First-principles data

Crystal  System  Functional  Remark  Result
clean GaP(110)  etch step *PH + HBr(g) → Br (on 1 Ga) + *PH-H (HBr splitting its H-Br bond; once the site has reacted with 1 HBr), 1.25 nm² cell  r2SCAN+rVV10  -  difference in zero-point vibrational energy between the product and the separated reactants 0.08 eV
otherwise clean Ge0.875Sn0.125(001)-2×1, strained to the lattice of Ge (−1.9%)  reaction Cl* + H* → HCl(g) (recombinative desorption) at neighbouring atoms of two dimers in one row (Ge-Cl and Ge-H), 2.56 nm² cell  r2SCAN+rVV10  a state with two lone dangling bonds may have a lower, spin-polarized form; one random arrangement of the alloy  ZPE correction to the reaction energy, with separated products as the final state -0.05 eV
hydroxylated (0001) surface of α-quartz SiO2 with 9.7 geminal silanol groups nm⁻²  etch step (*O)2Si(OH)2 + HF(g) + NH3(g) → (*O)2SiF(OH) + H2O(g) + NH3(g) (HF replacing OH, with NH3 as the proton's relay), 1.44 nm² cell  r2SCAN+rVV10  -  zero-point energy correction to the reaction energy, from separated reactants to separated products 0.00 eV
H-free amorphous silicon oxycarbide with 9 at.% C (Si42C10O64 model)  reaction Si-C + HCl → Si-Cl + H-C of one molecule with one Si-C bond, at one 1.89 Å bond picked as typical, with the attacked Si bonded to 2 O and 2 C, and the leaving C to 4 Si at angles of 84°, 103° and 112° to the bond  r2SCAN+rVV10  the glass is a bond-switching model; other bonds change too  ZPVE contribution to the reaction energy ΔE_r (w.r.t. the gas-phase reactant and guest-free glass) 0.17 eV
SiC (4H polytype, (0001) surface, each top Si singly H-terminated)  etch step (*C)3Si• + SF4(g) → (*C)3SiF + SF3(g) (the dangling bond taking F from SF4), 0.98 nm² cell  r2SCAN+rVV10  a structure isn't fully relaxed; on the hexagonally stacked one of this polytype's two terraces  zero-point energy correction to the reaction energy from separated reactants to separated products -0.03 eV
amorphous ZnSnO3  reaction Sn-O + HF → Sn-F + H-O of one molecule with one Sn-O bond, at one 2.05 Å bond picked for a low transition state, with the attacked Sn bonded to 6 O, and the leaving O to 3 Sn at angles of 109° and 144° to the bond  r2SCAN+rVV10  a learned potential made the glass; other bonds change too; the attacked bond doesn't fully break; the energy may include a settling of the glass  ZPVE contribution to the reaction energy ΔE_r (w.r.t. the gas-phase reactant and guest-free glass) 0.10 eV
clean InAs(111)B(2×2) slab  reaction SiH4(g) → SiH3* + H* (dissociative adsorption) at two atoms of one trimer (bare As and bare As), 1.92 nm² cell  r2SCAN+rVV10  other bonds change too  zero-point vibrational contribution to the energy of reaction, with the separated reactants as the zero of energy and the product as the final state 0.03 eV
clean Si0.5Ge0.5(001)-(2×1) surface, pseudomorphically strained to Si (−2.0% strain)  reaction BH3(g) → BH2* + H* (dissociative adsorption; BH2 goes to the Ge atom and H to the Si atom) at the two atoms of one dimer (bare Si and bare Ge), 2.36 nm² cell  r2SCAN+rVV10  one random arrangement of the alloy; other bonds change too  zero-point vibrational contribution to the energy of reaction, with the separated reactants as the zero of energy and the product as the final state 0.07 eV